{"compound": "hydrogen-terminated GaN(0001̄) surface", "system": "neutral B atom on Ga's site, θ_H = 0.75 ML, cell area 1.05 nm²", "method": "r2SCAN+rVV10", "mean length of the B atom's bonds to the host (in the second atomic layer) [Å]": 1.62, "mean length of the B atom's bonds to the host (in the fourth atomic layer) [Å]": 1.66, "mean length of the B atom's bonds to the host (in the sixth atomic layer) [Å]": 1.67}